Simulation summary

Ti6Pb2O(10-10) surface (P-3m1, no. 164), film 20.6 angstroms in thickness by vdW-DF2 -> work function 4.3 eV
Nb4Ir5Zn(110) surface (P4/mmm, no. 123), film 8.1 angstroms in thickness by GGA-PBEsol -> work function 4.6 eV
Co4Cu3(11-20) surface (R-3m, no. 166), film 3.7 angstroms in thickness by GGA-PBEsol -> work function 4.5 eV
Zr6B2CS3(100) surface (C2/m, no. 12), film 15.0 angstroms in thickness by HSE -> work function 3.6 eV
Ti2RuAl3(10-10) surface (P63/mmc, no. 194), film 13.2 angstroms in thickness by HSE -> work function 3.9 eV
Fe2CoPd3(110) surface (P4/mmm, no. 123), film 5.6 angstroms in thickness by GGA-PBEsol -> work function 4.8 eV
BaVNiAs2 (I-4m2), (100) surface, 5.9 Å film by GGA-PBEsol -> work function 3.5 eV
BaAuNiSn2, (100) film, with a thickness of about 9 Å, orientation given in the ordered crystal's own axes by r²SCAN -> work function 3.7 eV
Zr2MnRh(110) surface (P4/mmm, no. 123), film 4.5 angstroms in thickness by HISS (remark: doubtful: a missing or small moment may come from starting with too little spin, or none) -> work function 3.5 eV
TaNiP(010) surface (Pnma, no. 62), film 7.1 angstroms in thickness by GGA-PBEsol -> work function 4.6 eV
ScNiAl2(001) surface (Cmcm, no. 63), film 16.6 angstroms in thickness by HSE -> work function 4.0 eV
Sc6Se5(110) surface (C2/m, no. 12), film 10.8 angstroms in thickness by GGA-PBEsol -> work function 3.0 eV